Compound; Space group; Theory; Remark; Result
monoclinic RbTlAgF6; #5; r²SCAN shifted to the HSE06 gap; -; "direct-transition absorption onset at α = 1 × 10⁴ cm⁻¹ 3.13 eV; calculated absorption onset relative to the band gap 0.03 eV; direct-transition absorption onset at α = 10 × 10⁴ cm⁻¹ 4.93 eV; linear absorption coefficient (direct transitions, 589 nm) 0.00 per μm; photovoltaic efficiency limit of a 0.5 μm film from direct optical transitions 0.9 %"
orthorhombic Fe4IrAl5; #47; r2SCAN meta-GGA; metallic, and in good metals electrons carry most of the heat; "Pugh ratio (K/G) 1.65; longitudinal wave speed cL 6.07 km s⁻¹; speed of sound (transverse waves) 3.51 km s⁻¹; average sound speed v_avg 3.90 km s⁻¹; θD 499 K; κph,min 1.3 W/(m K)"
trigonal Ba6PdPtAu; #163; r2SCAN meta-GGA; -; number of electrons per f.u. not assigned to any atom 0.07
PdPt15Zn4; P4/mmm; r2SCAN meta-GGA; -; "bare plasma frequency ωpl 4.89 eV; root-mean-square Fermi velocity 4.04 ×10⁵ m/s; resistivity–mean free path product (ρλ) 9.34 ×10⁻¹⁶ Ω m²; minimum unscreened plasma frequency 4.38 eV; largest principal value of ωp 5.12 eV; product of resistivity and electron mean free path along the most favourable axis 8.43 ×10⁻¹⁶ Ω m²"
monoclinic PdAg4Sn; #12; HSE06 hybrid DFT; -; calculated energy band gap 0.0 eV
monoclinic ytterbium tribromide; #12; r²SCAN+rVV10; -; "n(Yb 5d) per atom summed over filled states 1.9; n(Yb 4f) per atom summed over filled states 13.2; Yb 4f-band center vs. VBM (occupied states) -1.58 eV; n(Br 4p) per atom summed over filled states 5.3; Br 4p-band center vs. VBM (occupied states) -1.36 eV"
trigonal Ac3Cu2AlO9; #164; r2SCAN meta-GGA; -; electron effective mass m* 0.74 m_0
hexagonal Zr3Pd2PtZn3; #189; r2SCAN meta-GGA; -; "mean Zr Bader volume 14.3 Å3; mean Pd Bader volume 22.6 Å3; mean Pt Bader volume 22.8 Å3; mean Zn Bader volume 14.9 Å3"
cubic HfNb3C4; #221; r2SCAN meta-GGA; -; bulk modulus B 295 GPa
orthorhombic Au8Sn; #71; r2SCAN meta-GGA; -; "bare plasma frequency ωpl 6.89 eV; root-mean-square Fermi velocity 10.4 ×10⁵ m/s; resistivity–mean free path product (ρλ) 11.1 ×10⁻¹⁶ Ω m²; minimum unscreened plasma frequency 6.72 eV; largest principal value of ωp 7.21 eV; product of resistivity and electron mean free path along the most favourable axis 9.94 ×10⁻¹⁶ Ω m²"
trigonal LaAuSb; #156; r²SCAN+rVV10; -; electronic density of states N(EF) with SO coupling 0.57 per eV per atom
orthorhombic YAlGeO5; #55; r2SCAN meta-GGA; -; "electron mass parallel to the c-axis 0.48 m_0; electron m* (∥ b) 0.53 m_0; electron effective mass along the a axis 0.56 m_0"